First-principles data

Gd$_2$Ni$_7$ (space group R$\bar{3}$m); r²SCAN; real part of the dielectric function at 633 nm -6.0; imaginary permittivity ε″ at 633 nm 25
Li2NpPuF8 (space group I-4); r2SCAN+U; net magnetization 0.1 Bohr magnetons per atom